Formula & Symmetry & Theory & Remark & Highest phonon wavenumber at q = 0 (without LO–TO splitting) [cm⁻¹] \\
\hline
Ba2Gd2Si4O13 & C2/c, No. 15 & r2SCAN & without LO-TO splitting & 1059 \\